First-principles data

| Compound | Space group | Case | Method | Remark | Result |
|---|---|---|---|---|---|
| H transfer from adsorbed HCOOH to the surface, leaving adsorbed HCOO, on Rh(211) already bearing 1.7 MeCp ligands per square nanometer | - | 1.78 nm² surface supercell | harmonic transition-state theory on optB88-vdW//rev-vdW-DF2 | the same calculation in rev-vdW-DF2 missed its lab check on clean surfaces' barriers; the layer has a lower arrangement that the search missed | log10 k_fwd (s⁻¹) at 200 °C 11.9; log10 k_fwd (s⁻¹) at 300 °C 12.1; log10 k_fwd (s⁻¹) at 400 °C 12.3; log10 of the reverse rate constant in s⁻¹ at 300 °C, per site at unit coverages 3.0 |
| amorphous GeO2 | - | reaction Ge-O + HCl → Ge-Cl + H-O of one molecule with one Ge-O bond, at one 1.74 Å bond picked as typical, with the attacked Ge bonded to 4 O, and the leaving O to 2 Ge at an angle of 126° to the bond | r2SCAN on r2SCAN+rVV10 geometries | not checked against measurements; a learned potential made the glass | pre-reaction complex (PRC) formation energy from the free gas molecule and the empty glass host 0.08 eV |
| intermediate complex in the ligand exchange MoO2I2 + BCl3 → MoO2ClI + BCl2I in the gas phase | - | singlet state, after bond formation but before bond cleavage | r2SCAN-D4//ωB97X-D3(BJ) | not checked against measurements | ΔH_298 with respect to the isolated reactants 49.5 kJ mol⁻¹ |
| α-quartz silica | - | gallium–tin defect pair (Ga(Si)–Sn(Si)), ground-state structure at each charge state q | DFT-r2SCAN | the supercell may bias an open shell's anisotropy; not checked against measurements | lowest eigenvalue of the elastic dipole tensor in charge state 0 (positive for lattice expansion) -0.1 eV; middle principal value of the elastic dipole tensor P_ij at q = 0 (positive = expands the crystal) 2.7 eV; P_1 in the 0 charge state (elastic dipole principal values ordered P_1 ≥ P_2 ≥ P_3, positive for dilatation of the crystal) 9.3 eV |
| GeO2 film on the Ge(001) substrate in model 2 | - | Ge dangling bond (backed by three Ge) (charge -1; 2.0 Å into the Ge from the interface; nearest its centre are Ge at 0.0 Å, Ge at 2.5 Å and Ge at 2.5 Å) in a stack | PBEsol on HSE06 geometries | atoms' shifts narrowly missed their lab check; one small model of the interface | initial-state Ge 2p binding energy shift due to the defect, for a single atom 4.2 Å from the defect centre -0.19 eV; defect-induced Ge 2p core-level binding energy shift (initial-state approximation, mean of 2 atoms at 4.3 Å from the defect centre) -0.19 eV |
| α-alumina | R-3c, No. 167 | carbon–magnesium defect pair (C(O)–Mg(Al)), charge 0, spin 1/2, about C1 symmetry, nucleus: Al with 6 O at 1.83 to 1.98 Å, 2.88 Å from the atom with the most spin | PBEsol on HSE06 geometries | the sign means little, as η is near 1 | e²qQ/h of ²⁷Al 3.59 MHz |
| interstitial Rh in phosphosilicate glass, one P to every eight Si | - | charge state +1, averaged over cells | PBEsol on r2SCAN geometries | not checked against measurements; the glass is a bond-switching model; an electronic state is unsure | migration barrier over 10 Å from the lowest-energy site 1.11 eV |
| amorphous indium gallium tin oxide (In:Ga:Sn = 1:1:1 in atomic ratio) with interstitial hydrogen | - | E_F − E_CBM = 0, Δμ = 0 with respect to ½H2 | DD-PBE0 | a learned potential made the glass; not checked against measurements | site-to-site standard deviation of the formation energy in charge state +1 0.28 eV; width (standard deviation) of the distribution of formation energies over sites for charge -1 (hydride centers only at -1) 0.33 eV |
| near-interface H interstitial at Al2O3 on Al0.25Ga0.75N(0001) | - | depth 5.1 Å in amorphous Al2O3 from interface 1 (Ga-polar (0001) Al0.25Ga0.75N/a-Al2O3), q = +1: bonded to 1 O, q = -1: bonded to 2 Al | DFT-HSE06 | one site in one model; one charge is only metastable; the H stays a proton, with its electrons on the stack's own atoms; this method missed its lab check; includes rebonding | ε_vert(0→+1) − E_VBM(Al0.25Ga0.75N) 2.69 eV; E(q = +1, geometry of q = 0) − E(q = +1, relaxed geometry) 2.26 eV; ΔQ (+1/0) 3.4 amu^½ Å |
| F in-diffusion at the Si/Ti-terminated C54-TiSi2(131) surface | - | axes a < b < c, the most weakly bound atom of an adsorbed layer of 9.5 F atoms/nm² (7 per cell), with the others left on the surface, from its most stable site on the surface to that up to 2.15 Å deep | rev-vdW-DF2 | not checked against measurements; metastable, as a structure with a displaced host atom lies lower; rough, as the saddle is mainly a motion of other atoms; the saddle leads to a state with another adatom moved | zero-point vibrational energy (ZPVE) correction to the barrier height -0.01 eV; pre-exponential factor at 300 °C 2.5e+12 s⁻¹ |
| non-crystalline In–Ga–Zn oxide with [In]:[Ga]:[Zn] = 1:3:6 | - | Zn atom (bonded to 4 O; 3.26 Å from the defect) at interstitial H (charge -1; as H on metal; nearest metals Zn at 1.7 Å, Ga at 1.9 Å, Zn at 2.1 Å, Ga at 2.4 Å and Zn at 2.9 Å) | LAK on r2SCAN geometries | such values missed their lab check; a learned potential made the glass; usually not the lowest form at this charge; the sign means little, as η is near 1 | ⁶⁷Zn quadrupole coupling C_Q (eQV_zz/h) 7.3 MHz |
| initially bare Si(111), with adatoms and rest atoms (2×2), after adsorbing 1.3 Br per nm² | - | 1.53 nm² cell | RPBE//r2SCAN+rVV10 | r2SCAN+rVV10 missed its lab check on level shifts | surface-modification-induced change in vacuum level relative to the electrostatic potential at the slab center 0.15 eV |
| gas-phase protolysis Ti(N(CH3)2)2Cl2 + HCOOH → Ti(N(CH3)2)2(HCOO)Cl + HCl | - | - | ωB97X-D3(BJ) | - | d(Ti–O) of the new bond in the first product 2.12 Å; Ti-O Mayer BO (bond formed, product 1) 1.02; Hirshfeld partial charge on the Ti atom of the first product 0.49 e; H-Cl bond length in the second product (bond formed by the reaction) 1.28 Å; H-Cl Mayer BO (bond formed, product 2) 0.99 |
| amorphous In-Ga-O with In:Ga = 3:1 | - | O atom (neighbours Ga at 1.87 Å (which has 4 O), In at 2.19 Å (6 O), In at 2.33 Å (6 O), In at 2.46 Å (7 O)), quenched structure 7, no defects, broadening of 1 eV, energy axis shifted so the ZnO peak matches experiment | r2SCAN with half a core hole | such values missed their lab check; a learned potential made the glass | oxygen K-edge XAS onset (0.25 Mb cross-section threshold) 531.90 eV; centroid energy of the O K-edge absorption spectrum between 528 and 548 eV 538.41 eV; oxygen K-edge absorption peak energy (1st of 3 peaks) 534.0 eV; position of the 2nd of 3 oxygen K-edge absorption peaks 538.6 eV; energy position of peak 3 of 3 in the O K-edge absorption spectrum 543.2 eV |
| non-crystalline In–Ga–Zn oxide with [In]:[Ga]:[Zn] = 5:1:3 | - | Zn atom (neighbours O at 1.87, 1.87 and 1.98 Å; nearest metal In at 3.12 Å; 2.34 Å from the defect) at an O vacancy (charge +2; the missing O was bonded to 1 In and 3 Zn; nearest metals Zn at 2.2 Å, In at 2.2 Å, Zn at 2.3 Å, Zn at 2.3 Å and In at 2.8 Å) | HSE06 on r2SCAN geometries | such values missed their lab check; a learned potential made the glass | ⁶⁷Zn quadrupole coupling C_Q (eQV_zz/h) 49.8 MHz; quadrupole asymmetry parameter η 0.61 |
| unpassivated hexagonal La2O3(0001) | - | etch step SOCl2(g) → Cl (on 2 La) + SOCl (on 1 La and 1 O), with the surface's La-O formed (SOCl2 breaking its S-Cl bond), 1.20 nm² supercell | RPBE//r2SCAN+rVV10 | not checked against measurements; the adsorbed state is a chemically bound adduct; the path starts from an adduct | E_ads = E(surface + reactant) − E(surface) − E(reactant) 0.01 eV |